DFT results

compound; system; functional; remark; change from spin-orbit coupling in the optical effective mass (undoped host with as many electrons in rigid bands) [%]
W_Ti-doped cubic SrTiO3 (Pm-3m) at 12.5% Ti-site occupancy (2.1×10^21 cm^-3); periodic dopants in the neutral charge state, lattice vectors of the r2SCAN-relaxed undoped host; r2SCAN; the same calculation in HSE06 missed its lab check; 0.0